{"compound": "monoclinic indium gallium zinc oxide", "space_group": "P2/m, #10", "system": "hydrogen–lithium defect pair (H_i–Li_Zn), Ga and Zn ordered in rows, charge +1, spin 1/2, about C1 symmetry, nucleus: O with 2 Ga at 1.97 to 1.98 Å and 1 Li at 2.01 Å, with the most spin", "method": "PBEsol on HSE06 geometries", "isotropic ¹⁷O hyperfine constant A_iso [MHz]": -18.6, "b(¹⁷O) in A∥ = a + 2b [MHz]": -62.2, "¹⁷O quadrupole coupling constant [MHz]": -3.54, "net spin within the atom's Voronoi cell [electrons]": 0.414}
{"compound": "amorphous SiO2 with 4.1 OH per nm²", "system": "reaction [C2H2N3]* + Ru(EtCp)2 → EtCp* + [C2H2N3]Ru(EtCp) (Ru(EtCp)2 = bis(ethylcyclopentadienyl)ruthenium) at a full inhibitor layer of 1,2,4-triazole (bound by triazole + OH* → C2H2N3* + H2O; 3.4 per nm²), less one molecule per cell,, 1.45 nm² cell", "method": "HSE06-D3(BJ)//r2SCAN+rVV10", "remark": "not checked against measurements; one patch of a glass that a learned potential made; the by-product is still bonded; the slab has a lower form", "E_rxn (isolated reactants to intermediate, byproduct retained) [eV]": 1.46}